DFT results

Calculations on the product-side complex of the gas-phase protolysis Al(N(CH₃)₂)3 + N₂H₄ = Al(N(CH₃)₂)2(NH₂NH) + HN(CH₃)₂ (singlet) with ωB97X-D3(BJ) yield a d(Al–N) for the bond broken by the reaction of 2.03 Å, a Mayer bond order for the aluminum–nitrogen bond that undergoes cleavage in the reaction of 0.56, a d(H–N) for the bond broken by the reaction of 2.47 Å, a Mayer bond order for the hydrogen–nitrogen bond that undergoes cleavage in the reaction of 0.00, an Al-N internuclear distance for the bond formed in going from reactants to products of 1.83 Å and a Mayer bond order of the new Al–N bond made by the reaction of 1.05.
With B3LYP-D4/C-PCM, we obtain for intermediate 2 of the F⁻-induced Al-N bond cleavage of Al(NH₂)₂(NH₃)-NHAl(NH₂)₂(NH₃), a cluster model of AlN, in water (3 further explicit waters, etchant at 1 mol/L, a path on which the metal first binds the new group; at this point: with the bond whole and a new group other than water on the metal) a d(Al–N) for the bond to the leaving group of 2.077 Å.
Calculations on the first TS of the aqueous AlCl₂(H₂O)-NH₂ + HF reaction (Al-N bond breaking, cluster model of AlN) (3 further explicit waters, etchant at 1 mol/L, a path on which the metal first binds the new group; at this point: Al-F forms) with B3LYP-D4/C-PCM yield a d(Al–N) for the bond to the leaving group of 1.969 Å, a magnitude of the imaginary frequency ν‡ of 132 cm⁻¹, an aluminum–fluorine separation along the forming bond of 2.810 Å and an angle between the incoming and leaving groups at the reaction center of 67 deg.
Calculations on the reaction intermediate for oxidation of the Al-N bond in Al(OH)₂(H₂O)-NH₂ (AlN cluster) by aqueous H₂O₂ (3 further explicit waters, etchant at 1 mol/L, multistep oxidation; at this point: with the bond whole and a new group other than water on the metal) with B3LYP-D4/C-PCM yield a d(Al–N) for the bond to the leaving group of 2.032 Å.